Simulation summary

Se4 Ti3 (C2/m)
functional: TM
remark: doubtful
highest spin moment of any atom: 0.381 Bohr magnetons

Ni1 O9 Sb2 Sr3 (P-3m1)
functional: r2SCAN-L
highest spin moment of any atom: 1.634 Bohr magnetons

Pb3 S4 Te2 Zn3 (P3m1)
functional: r²SCAN
atomic volume: 28.8 A^3/atom

C8H10P2 (P21/c), at 2 GPa
functional: r2SCAN+D3(BJ)-ATM
atomic volume: 9.4 A^3/atom